Calculated properties

Compound & Space group & Case & Theory & Remark & Result \\
\hline
CaFeIrP$_2$ & I$\bar{4}$m2, No. 119 & - & DFT (r2SCAN) & - & lattice constant a 3.917 Å; lattice constant c 9.828 Å \\
AgTlSnF6 & P312 & neutral Li interstitial, 27-atom cell, from the pure elements & DFT (r2SCAN) & - & formation energy -2.12 eV \\
Sr$_3$AsSb & Pmmn, No. 59 & - & hybrid DFT (HSE06) & - & hole mass (harmonic mean over directions) 0.976 m_e \\
MgYAl(10$\bar{1}$0) & P6$_3$/mmc, No. 194 & 8.7 Å film & hybrid DFT (HSE06) & - & work function 3.60 eV \\
PbCd$_3$S$_4$(010) & Cm, No. 8 & 4.2 Å film & hybrid DFT (HSE06) & - & ionization potential 6.18 eV \\
AuAgSn2 & P21/m & (001) surface, 7.0 Å film & DFT (PBEsol) & - & work function 4.02 eV \\
NaNdO$_2$(001) & I4$_1$/amd, No. 141 & 5.3 Å film & PBEsol+SOC & - & density of states within about 0.2 eV of the Fermi level 2.274 states/eV per atom; largest spin moment on one atom 2.811 μB; largest orbital moment on one atom, in size 2.744 μB \\
Cd2Ge2AsP3 & C2 & - & DFT (r2SCAN) & - & hole mass (harmonic mean over directions) 0.155 m_e; median energy of the optical transitions 3.853 eV; energy of mixing from CdGeP2 and CdGeAs2 in the I-42d structure 3.119 meV/atom \\
Zr$_3$SSe$_3$Te$_2$ & Cm, No. 8 & - & r2SCAN+D3(BJ) & - & mean distance from Zr to its 6 nearest neighbours 2.740 Å \\
Hf$_2$Zr$_2$C$_3$ & P$\bar{1}$, No. 2 & neutral Zr vacancy defect, 28-atom cell & hybrid DFT (HSE06) & - & density of states within about 0.4 eV of the Fermi level 0.254 states/eV per atom \\
ordered Hf$_{0.25}$Zr$_{0.75}$Bi & Pmmn, No. 59 & - & HSE03 & - & density of states within about 0.4 eV of the Fermi level 0.512 states/eV per atom \\
Hf$_2$Ge & I4/mcm, No. 140 & Na at the Hf position, 1 in 16 & DFT (r2SCAN) & - & lattice constant a 6.603 Å; lattice constant c 5.306 Å; mean distance from the doped site to its 15 nearest neighbours 3.236 Å; change in volume per atom 0.954 % \\
Ca2MgS3 & P-3m1 & - & HISS & - & electron effective mass 0.41 m_e \\
Hf$_2$NbMn$_8$Al & P3m1, No. 156 & - & optB88-vdW & - & density of states within about 0.4 eV of the Fermi level 1.224 states/eV per atom; spin polarisation near the Fermi level 2.49 %; largest spin moment on one atom 0.503 μB \\
Li$_2$BaMnV$_2$O$_8$ & P$\bar{3}$, No. 147 & neutral vanadium antisite on the Li site, 42-atom cell & r2SCAN+rVV10 & - & net spin moment of the cell 19 μB; largest spin moment on one atom 4.309 μB \\
AcOH & R-3m & (10-10) surface, 6.0 Å film & DFT (PBEsol) & - & ionization potential 3.88 eV \\
Co$_2$AlSiGe & Cm, No. 8 & - & DFT (r2SCAN) & - & volume 12.6 Å³/atom \\
orthorhombic RuB$_2$ & - & Li at the Ru position, 1 in 8 & PET-OMat-S (machine-learned potential) & - & substitution energy 2.32 eV \\
YAlN$_2$(010) & Pna2$_1$, No. 33 & 14.0 Å film & hybrid DFT (HSE06) & - & mean distance to the nearest neighbour 1.947 Å; distance between the film's outermost nuclei 12.50 Å; shortest distance between two atoms 1.798 Å \\
Ca$_5$AuZn$_4$(110) & P4/mmm, No. 123 & 7.6 Å film & DFT (r2SCAN) & - & mean distance to the nearest neighbour 3.061 Å; distance between the film's outermost nuclei 5.221 Å; shortest distance between two atoms 2.971 Å \\
La$_6$GeTe$_5$ & C2/m, No. 12 & Se at the Te position (site 3 of 3), 1 in 15 & vdW-DF & doubtful: it includes the strain energy of another functional's geometry & substitution energy -0.67 eV \\
CuInSn & R-3m & (11-20) surface, 4.5 Å film & DFT (PBEsol) & - & work function 4.21 eV \\
BaSr$_2$TeS$_2$ & Cc, No. 9 & - & DFT (r2SCAN) & - & formation energy -2.28 eV/atom \\
PbVAsO6 & P312 & neutral Li interstitial, 27-atom cell & DFT (r2SCAN) & - & largest shift of a host atom 0.218 Å \\